Q: What does r2SCAN give for YNb4S8 [P63/mmc] (remark: the magnetic order is undecided)?
A: The net magnetic moment μ is 0.04 Bohr magnetons per atom.

Q: What does r2SCAN+rVV10 give for As2Te2S [R-3m, No. 166]?
A: The net magnetic moment μ is 0.00 Bohr magnetons per atom.

Q: What does r2SCAN give for ringwoodite (magnesium orthosilicate)?
A: The net magnetic moment μ is 0.00 Bohr magnetons per atom.

Task: estimate the r2SCAN result for HfAuAl [F-43m, No. 216].
Answer: net magnetic moment μ 0.00 Bohr magnetons per atom

Task: estimate the r2SCAN result for Cu2InGaO4 [P-3m1, No. 164].
Answer: net magnetic moment μ 0.00 Bohr magnetons per atom

Task: estimate the r2SCAN+rVV10 result for Zn3TeSe2 [Cc, No. 9].
Answer: net magnetic moment μ 0.00 Bohr magnetons per atom

Task: estimate the r2SCANh result for K7PbPdTa7O24 [R3m, No. 160].
Answer: net magnetic moment μ 0.00 Bohr magnetons per atom

Task: estimate the HSE06 result for lithium nitride [P6_3/m, No. 176].
Answer: net magnetic moment μ 0.00 Bohr magnetons per atom